Mo(CO)6 adsorbed on clean Co(0001) surface (0.84 nm² supercell) was studied in r²SCAN+rVV10 (remark: a lower, reacted state exists), where its d_min(C_molecule–Co_surface) equals 1.90 Å, its d_min(Mo_molecule–Co_surface) equals 2.62 Å, its d_min(O_molecule–Co_surface) equals 2.09 Å, its max. Δd/d_0 of the molecule's Mo-C bonds on adsorption equals 11 % and its Bader net charge of the adsorbate equals -1.52 e.